RbNaTiO3 in Cmcm | DFT (r2SCAN) | magnetic moment per atom 0.0 μB/atom
Pt₅TiP in P4/mmm, No. 123 | DFT (r2SCAN) (remark: the magnetic order is undecided) | magnetic moment per atom 0.0 μB/atom
CoRhGe in Pnma | DFT (r2SCAN) | magnetic moment per atom 0.5 μB/atom
barium zinc oxysulfide (BaZnOS) in Cmcm, No. 63 | DFT (r2SCAN) | magnetic moment per atom 0.0 μB/atom
LaPbTlF₆ in Cmcm, No. 63 | DFT (r2SCAN) | magnetic moment per atom 0.0 μB/atom
Pt₂PdTi in P4/nmm, No. 129 | DFT (r2SCAN) | magnetic moment per atom 0.0 μB/atom
Ag₂Ba in Imma, No. 74 | DFT (PBEsol) | magnetic moment per atom 0.0 μB/atom
CuBe2AlTe4 in I-42m | HSE06+D3 | magnetic moment per atom 0.0 μB/atom
Pb₃Ba in Pm3̄m, No. 221 | r²SCAN+rVV10 | magnetic moment per atom 0.0 μB/atom
KBi2Te4 in R-3m | DFT (r2SCAN) | magnetic moment per atom 0.0 μB/atom
ZnAl₂O₇B₂ in R32, No. 155 | r²SCAN+rVV10 | magnetic moment per atom 0.0 μB/atom
PaRaF₇ in P2₁/m, No. 11 | DFT (r2SCAN) | magnetic moment per atom 0.0 μB/atom